With r2SCAN on HSE06 geometries, we obtain for a vacancy of Ga next to interstitial H in wurtzite GaN in P63mc (charge -1, spin 1/2, about C1 symmetry, nucleus: Ga with 4 N at 1.92 to 1.95 Å, 1.94 Å from the atom with the most spin) (remark: the sign means little, as η is near 1) a quadrupole coupling eQVzz/h of ⁶⁹Ga of 9.83 MHz. With DFT-HSE06, we obtain for a missing Ga atom neighboring a F-for-O substitution in β-Ga2O3 (charge -1, spin 1/2, on the Ga site with 4 O at a mean 1.84 Å and the O site with 3 Ga at a mean 1.91 Å, about Cs symmetry, nucleus: Ga with 4 O at 1.82 to 1.86 Å, 4.28 Å from the atom with the most spin) a quadrupole coupling eQVzz/h of ⁶⁹Ga of 15.8 MHz, a field-gradient asymmetry η of 0.74 and a net spin on the atom (in its Voronoi cell) of 0.000 electrons. With DD-PBE0 on HSE06 geometries, we obtain for an oxygen–gallium divacancy in Ga1 In1 O4 Zn1 in P2/m (Ga and Zn ordered in rows, charge 0, spin 1/2, on the O site with 2 Ga and 2 Zn at a mean 1.99 Å, about C1 symmetry, nucleus: Ga with 5 O at 1.88 to 2.12 Å, 3.86 Å from the atom with the most spin) a quadrupole coupling eQVzz/h of ⁶⁹Ga of 13.4 MHz and a net spin on the atom (in its Voronoi cell) of 0.001 electrons.